{"compound": "ordered NaBr0.5Cl0.5", "space_group": "P4/mmm, #123", "system": "neutral lithium interstitial, 32-atom cell, from the pure elements", "method": "PBE+D4", "remark": "doubtful: it includes the strain energy of another functional's geometry", "defect formation enthalpy ΔHf [eV]": 1.63}
{"compound": "W2Mo2S3Te5", "space_group": "Pm", "system": "neutral Te-on-W antisite (next to 6 Te), 24-atom cell, from the pure elements", "method": "LAK", "remark": "doubtful: it includes the strain energy of another functional's geometry", "defect formation enthalpy ΔHf [eV]": 3.99}